DFT results

bare Cu(111), reaction Ti(NMe2)4 → Ti(NMe2)3* + NMe2* (Ti(NMe2)4 = tetrakis(dimethylamido)titanium), 0.88 nm² cell by r2SCAN+rVV10 (remark: crowded by its periodic images) => d_TS(Ti–N) of the bond cleaved in the reaction 3.19 Å, lower bound on ν_imag of the transition state 131 cm-1